crystal; symmetry; method; total moment μ_tot [μB per formula unit]
CsCmTe4; P4/nbm; r2SCAN+rVV10; 0.00
Ra2CmO4; Pbam; r²SCAN; 0.00